{"compound": "tetragonal AcNiSi3", "space_group": "No. 119", "method": "GGA-PBEsol", "ρ [g/cm3]": 6.98, "DOS at EF [per eV per atom]": 0.28}
{"compound": "LiZrNSe", "space_group": "Pmmn", "method": "r²SCAN+rVV10", "volume [Å³ per atom]": 17.2}
{"compound": "triclinic F12Hg6OSb2", "space_group": "No. 1", "method": "HSE", "calculated band gap [eV]": 3.18}
{"compound": "cubic C4Mo3Sc", "space_group": "No. 221", "method": "GGA-PBE", "volume [Å³ per atom]": 10.6}
{"compound": "triclinic CoLi3O4", "space_group": "No. 2", "method": "r²SCAN+U", "maximum atomic magnetic moment μ_max [Bohr magnetons]": 1.50, "saturation magnetic polarisation Js [T]": 0.00, "FM stabilisation energy against the most favourable competing order [meV per magnetic atom]": -17}
{"compound": "Na2AgSb", "space_group": "Cmcm", "method": "derived from G0W0@r²SCAN (with r²SCAN's spin-orbit coupling added)", "calculated distance of the quasiparticle gap (G₀W₀ with SOC) from 0.8 eV [eV]": 0.47}
{"compound": "hexagonal CuHg3Mg5", "space_group": "No. 193", "method": "r²SCAN", "net magnetic moment μ [Bohr magnetons per atom]": 0.00}
{"compound": "HgZn(SeCN)4", "space_group": "I-4", "method": "r²SCAN", "formation energy [eV per atom]": 0.18}
{"compound": "hexagonal FeSb2Zr6", "space_group": "No. 189", "method": "r²SCAN", "volume [Å³ per atom]": 21.5}
{"compound": "hexagonal H4TcTh", "space_group": "No. 187", "method": "r²SCAN", "formation energy [eV per atom]": -0.11}
{"compound": "tetragonal SiW2", "space_group": "No. 140", "method": "r²SCAN", "ρ [g/cm3]": 15.20, "cohesion energy [eV per atom]": 7.00, "DOS at EF [per eV per atom]": 0.537}
{"compound": "orthorhombic B4BeSc", "space_group": "No. 65", "method": "r²SCAN", "calculated band gap [eV]": 0.00}
{"compound": "monoclinic Ag2Br6Ge", "space_group": "No. 12", "method": "r²SCAN+rVV10 with independent particles and r²SCAN+rVV10's gap, where absorption reaches 1 per μm", "remark": "by direct transitions alone, 0.43 eV above the indirect gap", "E(α = 1 μm⁻¹) [eV]": 1.07}
{"compound": "rhombohedral AlLaO3", "space_group": "No. 167", "measured": "refractive index 2 (single crystal, at 611 nm)", "method": "r²SCAN, of the electrons alone, at long wavelengths", "refractive index": 2.097, "linear birefringence": 0.012}
{"compound": "monoclinic BiNa5O5", "space_group": "No. 12", "method": "r²SCAN", "formation energy [eV per atom]": -1.51}
{"compound": "monoclinic LiSSe6SiY3", "space_group": "No. 4", "method": "r²SCAN+rVV10", "net magnetic moment μ [Bohr magnetons per atom]": 0.00}